## interface of indium phosphide with CdSe0.1875S0.8125 (substrate: InP(110))
HSE06 + SOC results
hole barrier from the first layer into the second: 0.737 eV
computed first layer's gap: 1.38 eV
computed second layer's gap: 1.91 eV

## R-3m NaTmS2(10-14) on Fm-3m SrS(100)
r²SCAN+rVV10 with HSE06 band edges results
remark: 4f levels left out
valence offset (film less substrate): -0.287 eV
conduction offset (film less substrate): -0.537 eV